{"formula": "InSr2SbS5", "sg": "Cmc21, no. 36", "xc": "r2SCAN+rVV10", "ΔE(VB1–VB2) [eV]": 0.41}
{"formula": "Ba2CoN2", "sg": "C2/m", "xc": "r2SCAN shifted to the HSE06 gap", "calculated onset energy in excess of the band gap Eg [eV]": 0.35, "direct-transition absorption onset at α = 10 × 10⁴ cm⁻¹ [eV]": 1.69, "α at 589 nm (direct transitions only) [per μm]": 22, "ideal solar cell efficiency for a 0.5 μm thick absorber with direct absorption only [%]": 24.7}